Simulation summary

* epsilon-bismuth(III) oxide, biaxially strained by +3% in the (100) plane, cell otherwise fixed: r2SCAN meta-GGA mean distance to the nearest neighbour 2.115 Å, shortest distance from Bi to its first shell of neighbours 2.098 Å, longest distance from Bi to its first shell of neighbours 2.677 Å
* Ca2CoNiIn4 (space group Amm2), using the Ca2NiAuIn4 cell parameters: r2SCAN meta-GGA mean distance to the nearest neighbour 2.777 Å, mean distance from the Co site to its 9 nearest neighbours 2.893 Å
* InGaAl3As5 (space group Imm2), using the InGaAl3P5 cell parameters: r2SCAN meta-GGA mean distance to the nearest neighbour 2.390 Å, mean distance from the As site to its 4 nearest neighbours 2.407 Å
* ordered Mg0.25Zn0.75O (space group P-4m2), biaxially strained by +3% in the (001) plane, cell otherwise fixed: r2SCAN meta-GGA mean distance to the nearest neighbour 2.011 Å, shortest distance from O to its first shell of neighbours 2.004 Å, longest distance from O to its first shell of neighbours 2.021 Å